Calculated properties

tungsten(IV) telluride (P-6m2), 2D sheet, 1 monolayer / vdW-DF-cx / electron band mass: 0.33 m_0
Pd2GeO6 (C2/m), 2D sheet, thickness of 3 layers / HLE16 / electron band mass: 1.32 m_0
TiP2O6F2 (P-3m1), 2D sheet, thickness of 3 layers / rVV10 / electron band mass: 0.99 m_0
Ti5Hf7N16 (Pm) / PBEsol / electron band mass: 1.00 m_0
Rb4I3BrF4 (Amm2) / PBEsol / electron band mass: 0.77 m_0
Ti3Br2Cl4 (P1) / LDA (remark: doubtful) / electron band mass: 1.08 m_0
Pb4MgS4Se (C2/m) / TASK / electron band mass: 0.27 m_0
CaOCl (C2/m) / vdW-DF-C09 (remark: doubtful) / electron band mass: 1.33 m_0